First-principles data

isolated neutral Be–La atom pair, lowest electronic state found, relative to the separated-atom limit | scalar-relativistic r2SCAN (remark: not checked against measurements) | interaction energy ΔE_int at 0.4 Å: 901.9 eV | interaction energy ΔE_int at 0.45 Å: 671.0 eV | interaction energy ΔE_int at 0.5 Å: 506.1 eV | interaction energy ΔE_int at 0.6 Å: 295.6 eV
isolated neutral Nb–Pd atom pair, lowest electronic state found, relative to the separated-atom limit | scalar-relativistic Hartree-Fock (remark: not checked against measurements) | interaction energy ΔE_int at 1.3 Å: 46.71 eV | interaction energy ΔE_int at 1.4 Å: 29.27 eV | interaction energy ΔE_int at 1.5 Å: 18.42 eV | interaction energy ΔE_int at 1.6 Å: 11.71 eV | interaction energy ΔE_int at 1.8 Å: 4.938 eV | interaction energy ΔE_int at 2 Å: 1.877 eV
isolated neutral Mg–Ni atom pair, lowest electronic state found, relative to the separated-atom limit | scalar-relativistic MP2 (remark: not checked against measurements; far from CCSD(T), as second order isn't enough) | interaction energy ΔE_int at 1.3 Å: 10.89 eV | interaction energy ΔE_int at 1.4 Å: 6.272 eV | interaction energy ΔE_int at 1.5 Å: 3.242 eV | interaction energy ΔE_int at 1.6 Å: 1.197 eV | interaction energy ΔE_int at 1.8 Å: -1.109 eV | interaction energy ΔE_int at 2 Å: -2.030 eV
isolated neutral Be–Mo atom pair, lowest electronic state found, relative to the separated-atom limit | scalar-relativistic LDA (remark: not checked against measurements) | interaction energy ΔE_int at 0.8 Å: 80.95 eV | interaction energy ΔE_int at 0.9 Å: 49.02 eV | interaction energy ΔE_int at 1 Å: 29.62 eV | interaction energy ΔE_int at 1.1 Å: 18.10 eV | interaction energy ΔE_int at 1.2 Å: 11.42 eV | interaction energy ΔE_int at 1.3 Å: 7.541 eV